Q: What does r2SCAN meta-GGA give for Ca$_{5}$SnS$_{6}$ (No. 12)?
A: The maximum phonon frequency is 333 cm-1, the highest zone-centre LO frequency is 333 cm-1, the average phonon frequency is 184 cm-1, the θ$_{D}$ (from mean phonon frequency) is 352 K, the largest phonon band gap is 0 cm-1 and the zero-point vibrational energy is 34.2 meV/atom.

Task: estimate the r2SCAN meta-GGA result for MgGeP2 (I-42d).
Answer: wavenumber shift per unit pressure of the highest-lying mode 7.3 cm-1/GPa, γ$_{i}$ of the highest-frequency mode 1.33, minimum mode Grüneisen parameter for frequencies at or above 50 cm-1 -1.3 and B 71 GPa